As1 Ba1 Pt2 (I4̄2d, No. 122) (pressurized to 1 GPa) was studied in DFT (r2SCAN), where its cell parameter a equals 5.198 Å, its cell length c equals 16.15 Å, its density ρ equals 9.168 g/cm^3, its average nearest-neighbor distance equals 2.668 Å, its smallest first-neighbour distance of arsenic equals 2.403 Å and its first-shell As bond distance (max.) equals 2.403 Å.